First-principles data

- Ti(NH)I4(ads) on TiN(100) with N/Ti termination: rev-vdW-DF2 shortest bond from adsorbate Ti to surface N 2.23 Å, shortest bond from adsorbate Ti to surface Ti 2.95 Å, shortest bond from adsorbate I to surface Ti 2.81 Å, shortest bond from adsorbate N to surface Ti 1.97 Å, longest Ti-I bond length within the adsorbate 3.03 Å, Ti-N bond length within the adsorbate 1.84 Å